Computed values

Zirconium diffusion by exchange with a vacancy in hexagonal Pd2Si (P-62m) (replacing palladium, with a palladium-site vacancy as its partner) was studied in r2SCAN (remark: not checked against measurements; the whole cell distorts, so it may depend on the cell's size), where its solute–vacancy binding energy (positive = attractive) equals 0.11 eV.